DFT results

crystal & system & theory & remark & ⁷¹Ga quadrupole coupling constant (C_Q) [MHz] \\
\hline
Ga-Zn-O in the amorphous phase (Ga:Zn at. ratio 1:1) & Ga atom (bonded to 4 O; 3.64 Å from the defect) at an O vacancy with one H 4.0 Å away (charge -1; as H on metal; the missing O was bonded to 2 Ga and 2 Zn; the metals nearest to the vacant site are Ga at 1.3 Å, Zn at 1.8 Å, Zn at 2.1 Å, Zn at 3.2 Å and Zn at 3.4 Å) & HSE06 on r2SCAN geometries & such values missed their lab check; a learned potential made the glass; metals trap two of the electrons & -17.5 \\